Calculated properties

When BaSrHfTiO$_6$ (Pmmm) is calculated with r2SCAN meta-GGA (remark: doubtful: it includes the strain energy of another functional's geometry), the mixing energy relative to BaSrTi$_2$O$_6$ and BaSrHf$_2$O$_6$ in the P4/mmm structure is 9.694 meV/atom.